According to PET-OMat-S (machine-learned potential), Fe₄Pt₂Au₃ (Imm2, #44) has a B_0 of 123 GPa. According to PBEsol, Au₆SnBi (Pmm2, #25) has a B_0 of 92 GPa. At the r²SCAN level, RuAgP (F4̄3m, #216) shows a B_0 of 173 GPa. At the PBEsol level, MgPd₂Ag (P4/mmm, #123) shows a B_0 of 133 GPa. According to MACE-MPA-0 (machine-learned potential), Ti₅B₆ (Cmmm, #65) has a B_0 of 226 GPa. At the PBEsol level, Pb₃HgTe₄ (P4/mmm, #123) shows a B_0 of 46 GPa. According to r²SCAN, BaCa3Mg4Sb4H4 (I4mm) has a B_0 of 39 GPa. According to PBEsol, Zr4Ti2MoBi (Amm2) has a B_0 of 112 GPa. According to PBEsol, Y₆AsS₄ (Cmcm, #63) (lattice fixed to that of Sc₆AsS₄) has a B_0 of 188 GPa. At the EAM (force field) level, Ti3Ni2Cu (P-3m1) shows a B_0 of 125 GPa. At the HSE06+D3(BJ) level, C₄H₄Br₂HgN₂ (C2/c, #15) shows a B_0 of 14 GPa. According to PET-OMat-S (machine-learned potential), Fe2Pd9Cu (P4/mmm) has a B_0 of 146 GPa.